Compound & Space group & Case & lab value & Functional & Remark & Result \\
\hline
dhcp Ag & - & biaxially strained by +2.4% in the (0001) plane, cell otherwise fixed & - & vdW-DF-cx & doubtful & E_strain 14.05 meV/atom \\
Hf4C3N & R-3m & +2.4% biaxial strain in the (11-20) plane & - & PBEsol & doubtful & E_strain 23.89 meV/atom \\
zinc-blende BP & F-43m & - & bulk modulus = 172 GPa & GFN1-xTB (tight binding) & - & bulk modulus 163 GPa \\
CSi₃ & P3m1 & biaxially strained by -1% in the (0001) plane & - & LDA & - & average DOS within approximately ±0.2 eV of the Fermi level 0.184 states/eV per atom \\